DFT results

LaPdIn in Pnma by DFT-r2SCAN → In 5s orbital occupancy per atom 1.1, In 5s-band center vs. E<sub>F</sub> (occupied states) -5.87 eV, In 5p orbital occupancy per atom 2.1, In 5p-band center vs. E<sub>F</sub> (occupied states) -2.37 eV
Co<sub>2</sub>MnGe in #123 by DFT-r2SCAN → Ge 4p orbital occupancy per atom 3.1, Ge 4p-band center vs. E<sub>F</sub> (occupied states) -4.70 eV
TiZnGaAl in #47 by DFT-r2SCAN → Ga 4p orbital occupancy per atom 2.6, Ga 4p-band center vs. E<sub>F</sub> (occupied states) -3.94 eV, Al 3p orbital occupancy per atom 2.4, Al 3p-band center vs. E<sub>F</sub> (occupied states) -4.15 eV
NbSBr in #216 by DFT-r2SCAN → Nb 4d orbital occupancy per atom 4.0, niobium 4d band centre (filled states only, valence band top at zero) -2.90 eV, S 3p orbital occupancy per atom 4.3, sulfur 3p band centre (filled states only, valence band top at zero) -3.68 eV, Br 4p orbital occupancy per atom 5.3, bromine 4p band centre (filled states only, valence band top at zero) -3.97 eV
CH<sub>4</sub>LiO<sub>3</sub>P in #14 by r2SCAN+rVV10 → H 1s orbital occupancy per atom 0.7, hydrogen 1s band centre (filled states only, valence band top at zero) -5.59 eV, C 2p orbital occupancy per atom 3.6, carbon 2p band centre (filled states only, valence band top at zero) -3.32 eV, P 3p orbital occupancy per atom 1.4, phosphorus 3p band centre (filled states only, valence band top at zero) -5.18 eV
Hg<sub>3</sub>Bi<sub>4</sub>Sb<sub>2</sub> in #2 by r2SCAN+rVV10 → Sb 5s orbital occupancy per atom 1.8, Sb 5s-band center vs. E<sub>F</sub> (occupied states) -9.20 eV, Sb 5p orbital occupancy per atom 3.4, Sb 5p-band center vs. E<sub>F</sub> (occupied states) -3.00 eV
Hf<sub>3</sub>Ir<sub>2</sub>In<sub>3</sub> in #189 by DFT-r2SCAN → Hf 5d orbital occupancy per atom 3.0, Hf 5d-band center vs. E<sub>F</sub> (occupied states) -2.99 eV, Ir 5d orbital occupancy per atom 7.9, Ir 5d-band center vs. E<sub>F</sub> (occupied states) -3.44 eV, In 5s orbital occupancy per atom 1.0, In 5s-band center vs. E<sub>F</sub> (occupied states) -6.42 eV
Y2NiGa12 in P4/nbm by DFT-r2SCAN → Y 4d orbital occupancy per atom 2.1, Y 4d-band center vs. E<sub>F</sub> (occupied states) -2.79 eV, Ni 3d orbital occupancy per atom 8.9, Ni 3d-band center vs. E<sub>F</sub> (occupied states) -2.46 eV, Ga 4s orbital occupancy per atom 1.0, Ga 4s-band center vs. E<sub>F</sub> (occupied states) -6.85 eV
Ag<sub>2</sub>CuPO<sub>4</sub> in #1 by DFT-r2SCAN → Ag 4d orbital occupancy per atom 9.9, silver 4d band centre (filled states only, valence band top at zero) -2.91 eV, Cu 3d orbital occupancy per atom 9.6, copper 3d band centre (filled states only, valence band top at zero) -1.24 eV, P 3p orbital occupancy per atom 1.1, phosphorus 3p band centre (filled states only, valence band top at zero) -6.98 eV
Ba4Pd2O in I4/mmm by DFT-r2SCAN → Ba 5p orbital occupancy per atom 5.9, Ba 5p-band center vs. E<sub>F</sub> (occupied states) -14.15 eV, Pd 4d orbital occupancy per atom 9.7, Pd 4d-band center vs. E<sub>F</sub> (occupied states) -2.51 eV, O 2p orbital occupancy per atom 5.3, O 2p-band center vs. E<sub>F</sub> (occupied states) -3.64 eV
Sr2Rh4Bi3Sb in P-4m2 by DFT-r2SCAN → Sb 5s orbital occupancy per atom 1.6, Sb 5s-band center vs. E<sub>F</sub> (occupied states) -9.82 eV, Sb 5p orbital occupancy per atom 3.5, Sb 5p-band center vs. E<sub>F</sub> (occupied states) -3.51 eV
EuGe(PO<sub>4</sub>)<sub>2</sub> in #12 by DFT-r2SCAN → Eu 5d orbital occupancy per atom 0.6, europium 5d band centre (filled states only, valence band top at zero) -7.41 eV, Eu 4f orbital occupancy per atom 7.0, europium 4f band centre (filled states only, valence band top at zero) -0.09 eV, Ge 4s orbital occupancy per atom 0.6, germanium 4s band centre (filled states only, valence band top at zero) -14.25 eV
CaPdAuGe in P4/nmm by DFT-r2SCAN → Ge 4p orbital occupancy per atom 3.2, Ge 4p-band center vs. E<sub>F</sub> (occupied states) -3.41 eV
CrCoP in #62 by DFT-r2SCAN → Cr 3d orbital occupancy per atom 5.1, Cr 3d-band center vs. E<sub>F</sub> (occupied states) -2.41 eV, Co 3d orbital occupancy per atom 7.9, Co 3d-band center vs. E<sub>F</sub> (occupied states) -2.44 eV, P 3p orbital occupancy per atom 3.8, P 3p-band center vs. E<sub>F</sub> (occupied states) -5.61 eV
SrInGe in #194 by DFT-r2SCAN → In 5s orbital occupancy per atom 1.2, In 5s-band center vs. E<sub>F</sub> (occupied states) -6.14 eV, In 5p orbital occupancy per atom 2.3, In 5p-band center vs. E<sub>F</sub> (occupied states) -3.09 eV, Ge 4s orbital occupancy per atom 1.4, Ge 4s-band center vs. E<sub>F</sub> (occupied states) -8.67 eV
Li<sub>3</sub>Sn<sub>2</sub> in #11 by DFT-r2SCAN → Sn 5s orbital occupancy per atom 1.5, Sn 5s-band center vs. E<sub>F</sub> (occupied states) -7.22 eV, Sn 5p orbital occupancy per atom 3.2, Sn 5p-band center vs. E<sub>F</sub> (occupied states) -2.40 eV
Ca<sub>2</sub>YScTe<sub>4</sub> in #10 by r2SCAN+rVV10 → Y 4d orbital occupancy per atom 2.2, Sc 3d orbital occupancy per atom 1.9, Sc 3d-band center vs. E<sub>F</sub> (occupied states) -2.59 eV, Te 5s orbital occupancy per atom 1.7, Te 5s-band center vs. E<sub>F</sub> (occupied states) -12.61 eV, Te 5p orbital occupancy per atom 5.0
Sc3Zr3PdTe2 in P-62m by DFT-r2SCAN → Sc 3d orbital occupancy per atom 2.0, Sc 3d-band center vs. E<sub>F</sub> (occupied states) -1.51 eV, Zr 4d orbital occupancy per atom 3.2, Zr 4d-band center vs. E<sub>F</sub> (occupied states) -1.71 eV, Pd 4d orbital occupancy per atom 9.0, Pd 4d-band center vs. E<sub>F</sub> (occupied states) -4.30 eV
Ho6CoTe2 in P-62m by r2SCAN+rVV10 → Ho 5d orbital occupancy per atom 2.2, Ho 5d-band center vs. E<sub>F</sub> (occupied states) -1.77 eV, Co 3d orbital occupancy per atom 7.9, Co 3d-band center vs. E<sub>F</sub> (occupied states) -1.83 eV, Te 5s orbital occupancy per atom 1.6, Te 5s-band center vs. E<sub>F</sub> (occupied states) -12.66 eV
AgInGaSn in #25 by DFT-r2SCAN → Sn 5p orbital occupancy per atom 2.4, Sn 5p-band center vs. E<sub>F</sub> (occupied states) -3.25 eV
Y<sub>4</sub>Rh<sub>4</sub>Ga in #12 by DFT-r2SCAN → Ga 4p orbital occupancy per atom 2.1, Ga 4p-band center vs. E<sub>F</sub> (occupied states) -3.18 eV
CsHg<sub>2</sub>InI<sub>4</sub> in #1 by r2SCAN+rVV10 → In 5p orbital occupancy per atom 1.7, I 5p orbital occupancy per atom 5.3, iodine 5p band centre (filled states only, valence band top at zero) -1.60 eV
K<sub>2</sub>Pd<sub>3</sub>PtSe<sub>6</sub> in #166 by r2SCAN+rVV10 → K 3p orbital occupancy per atom 6.0, potassium 3p band centre (filled states only, valence band top at zero) -13.75 eV, Pd 4d orbital occupancy per atom 9.0, palladium 4d band centre (filled states only, valence band top at zero) -2.30 eV, Pt 5d orbital occupancy per atom 8.4, platinum 5d band centre (filled states only, valence band top at zero) -3.31 eV
BiSbF<sub>8</sub> in #11 by r2SCAN+rVV10 → Bi 6s orbital occupancy per atom 1.9, bismuth 6s band centre (filled states only, valence band top at zero) -6.86 eV, Bi 6p orbital occupancy per atom 0.9, bismuth 6p band centre (filled states only, valence band top at zero) -3.75 eV, Sb 5s orbital occupancy per atom 0.6, antimony 5s band centre (filled states only, valence band top at zero) -8.27 eV